Simulation summary

RPBE gives Co6ZrGe6 (space group P6/mmm) (remark: doubtful: the average over energy may be far from the value at the Fermi level itself, and can even change the other way) a density of electronic states g(E) within roughly 0.4 eV on either side of the Fermi level of 0.668 states/eV per atom. r²SCAN predicts that a two-dimensional crystal of CrBr2Cl has a magnetization M of 0.8 μ_B/atom. rev-vdW-DF2 predicts that a (11-20) slab of PdTeSe (space group P3m1) (5.9 Å film) has a density of electronic states g(E) within roughly 0.2 eV on either side of the Fermi level of 0.335 states/eV per atom. RPBE gives a neutral K vacancy in AuNa2KO2 (space group Pnnm) (24-atom cell, from the pure elements) (remark: doubtful: it includes the strain energy of another functional's geometry) a ΔEf of 2.1 eV.